Computed values

Task: estimate the GGA-PBEsol result for RuPdZnGa (space group F-43m, #216) (remark: without LO-TO splitting).
Answer: highest optical phonon frequency at Γ 215 cm^-1

Task: estimate the GGA-PBEsol result for MnFe2Ni3 (space group C2/m, #12) (remark: doubtful).
Answer: volume per atom 11 Å³ per atom

Q: What does SevenNet-l3i5 (machine-learned potential) give for Ca4YIn5(110) (space group P4/mmm, #123) (slab thickness = 5.4 Å)?
A: The E_surf is 0.5 J/m2.

Task: estimate the PET-OMat-S (machine-learned potential) result for Co3Ni4Al7 (space group P4mm, #99).
Answer: C44 127.3 GPa and ν (Hill average) 0.297